Calculated properties

r2SCAN+rVV10 run on free-standing 2H-MoS2 monolayer with Pt at the Mo site (remark: not checked against measurements) finished: defect formation energy at q = 0 with bulk fcc Pt and bcc Mo reservoirs = 5.02 eV